Computed values

## Sc6P2As3Sb (space group P-1), As-site Ge (Ge_As) (site 1 of 2), 1/9 substitution
r²SCAN results
D(E) averaged from about 0.4 eV below to about 0.4 eV above EF: 0.159 states/eV per atom

## ordered YIr2Ge0.5Si1.5 (space group P-4m2)
OFR2 results
D(E) averaged from about 0.4 eV below to about 0.4 eV above EF: 0.459 states/eV per atom

## HfPtPdCu (space group I-4m2), neutral Pd antisite on the Pt site (Pd_Pt), supercell of 32 atoms
PBEsol results
D(E) averaged from about 0.4 eV below to about 0.4 eV above EF: 0.352 states/eV per atom

## Ta2NbRu3 (space group P4/mmm), Nb-site Sn (Sn_Nb), 1/4 substitution
PBEsol results
D(E) averaged from about 0.4 eV below to about 0.4 eV above EF: 0.894 states/eV per atom

## Sr2Au4AgGa3 (space group C222), neutral Ag antisite on the Au site (Ag_Au) (site 1 of 3), supercell of 30 atoms
r²SCAN results
D(E) averaged from about 0.4 eV below to about 0.4 eV above EF: 0.400 states/eV per atom

## CuRh2Sn2 (space group Pmma)
r²SCAN results
D(E) averaged from about 0.4 eV below to about 0.4 eV above EF: 0.457 states/eV per atom

## La3NiCu3 (space group C2/m)
HSE12s results
D(E) averaged from about 0.4 eV below to about 0.4 eV above EF: 0.605 states/eV per atom

## TiNbAl2 (space group P4/mmm)
r²SCAN results
D(E) averaged from about 0.4 eV below to about 0.4 eV above EF: 0.565 states/eV per atom